r2SCAN+rVV10 run on ZrO2 (polar orthorhombic Pca2₁) doped with Ho on 12.5% of the cation sublattice and charge-balanced by vacancies on 3.12% of O sites, stress-free, single Zr28Ho4O62 special quasirandom structure, collective polarization reversal through the nonpolar tetragonal intermediate (remark: not checked against measurements; a more distorted form of the stress-free polar phase is lower; the reversed state isn't stable) finished: kinetic barrier to reach the tetragonal polymorph = 5.7 meV per formula unit
r2SCAN+rVV10 run on polar orthorhombic HfO2 (Pca2₁) with C on 3.12% of anion sites, charge-compensated by vacancies on 3.12% of O sites, Hf32C2O60 cell at zero stress, coherent polarization reversal via the tetragonal structure (remark: not checked against measurements; the tetragonal structure is distorted; the reversed state isn't stable) finished: kinetic barrier to reach the tetragonal polymorph = 71.2 meV per formula unit
r2SCAN+rVV10 run on Hf0.5Zr0.5O2 (polar orthorhombic Pca2₁) doped with Ga on 12.5% of the cation sublattice and charge-balanced by vacancies on 3.12% of O sites, (001) film, 0% biaxial strain, Hf14Zr14Ga4O62 SQS cell, homogeneous polarization switching via the tetragonal phase (remark: not checked against measurements; the tetragonal structure is distorted; the reversed state isn't stable) finished: kinetic barrier to reach the tetragonal polymorph = 11.6 meV per formula unit